DFT results

Q: What does one-shot HSE06 on r2SCAN+rVV10 orbitals and geometries give for an unsupported (0001) slab of corundum-type α-Al2O3 (space group R-3c) containing 7 cation layers (indexed with a 4.8 × 4.8 × 13.0 Å unit cell, 2×2 lateral cell, unpassivated faces, 1 In at Al sites per 78 Å² cell, dopants in the innermost layers) (remark: not checked against measurements)?
A: The solution energy (taking up bixbyite In2O3 and giving off corundum) is 1.444 eV per In.

Q: What does one-shot HSE06 on r2SCAN+rVV10 orbitals and geometries give for a free-standing (001) film of 6 cation layers cut from monoclinic (P21/c) Hf0.5Zr0.5O2 (Hf and Zr in alternate planes, 2×1 cell, bare, doped with 2 In for Hf and 1 O vacancy per 53 Å² cell, dopants in the middle layers) (remark: not checked against measurements)?
A: The E_sol(In) per In, bixbyite In2O3 absorbed, monoclinic HfO2 expelled is 0.899 eV per In.

Q: What does PBEsol on r2SCAN+rVV10 geometries give for a free-standing (10-10) film of 6 cation layers cut from wurtzite (P63mc) ZnO (2×1 cell, bare, doped with 1 In for Zn and 1 N for O per 34 Å² cell, dopants in the outermost cation layer) (remark: not checked against measurements)?
A: The solution energy (taking up bixbyite In2O3 and NH3 and giving off wurtzite ZnO and H2O) is 1.323 eV per In and the dopant-induced shift in the vacuum-level step ΔE_vac (dopant side minus far side) is -0.06 eV.

Task: estimate the one-shot HSE06 on r2SCAN+rVV10 orbitals and geometries result for a freestanding (110)-oriented rutile SnO2 (P42/mnm) film 6 cation layers thick ((2×1) surface supercell, unpassivated, 2 In_Sn + 1 V_O per 43 Å², dopants in the central layers) (remark: not checked against measurements).
Answer: solution energy (taking up bixbyite In2O3 and giving off rutile SnO2) 1.110 eV per In